DFT results

Formula; System; Method; Remark; Result
N dangling bond (backed by three Ga) with added F near the interface of Al2O3 on GaN(0001); at a depth of 1.3 Å in GaN, measured from interface 2 between its N face (000-1) and Al2O3; DFT-HSE06; "one site in one model; a lower structure may be missing; the passivant doesn't stay bonded at the defect; the defect moves or rebonds away from this site; this method missed its lab check"; "thermodynamic charge transition level ε(0/-1) referenced to the GaN valence band maximum 1.46 eV; thermodynamic charge transition level ε(-1/-2) referenced to the GaN valence band maximum 1.97 eV"
N vacancy near the interface of a SiO2 layer on the polar faces of GaN; depth 5.9 Å in GaN, interface 2 = N-polar (000-1) GaN meeting SiO2, 4 Ga nearest neighbours; TASK; "one site in one model; the same calculation in HSE06 missed its lab check"; "thermodynamic charge transition level ε(+1/0) referenced to the GaN valence band maximum 2.58 eV; thermodynamic charge transition level ε(0/-1) referenced to the GaN valence band maximum 2.63 eV"
N vacancy near the interface of a Si3N4 layer on the polar faces of GaN; 5.5 Å into amorphous Si3N4 from interface 1 (Ga face, (0001), of GaN), site bonded to 3 Si; DFT-HSE06; "one site in one model; a metastable level; the defect moves or rebonds away from this site; this method missed its lab check"; "thermodynamic charge transition level ε(+1/0) referenced to the GaN valence band maximum 3.09 eV; (+1/0) charge transition level below the CBM of GaN 0.12 eV; (+1/0) charge transition level above the VBM of amorphous Si3N4 2.72 eV; trap depth below the conduction band of amorphous Si3N4, +1/0 transition 1.73 eV"
N vacancy near the pseudomorphic Al0.25Ga0.75N/GaN(0001) interface; 1.6-Å depth in GaN relative to interface 1, (0001) (Ga-polar) GaN face adjoining Al0.25Ga0.75N, bonded to 4 Ga atoms; DFT-HSE06; "one site in one model; this method missed its lab check"; "thermodynamic charge transition level ε(+3/+1) referenced to the GaN valence band maximum 0.45 eV; (+3/+1) charge transition level below the CBM of GaN 2.76 eV; thermodynamic charge transition level ε(+3/+1) referenced to the Al0.25Ga0.75N valence band maximum 0.68 eV; (+3/+1) charge transition level below the CBM of Al0.25Ga0.75N 3.03 eV; thermodynamic charge transition level ε(+1/0) referenced to the GaN valence band maximum 3.08 eV; (+1/0) charge transition level below the CBM of GaN 0.13 eV"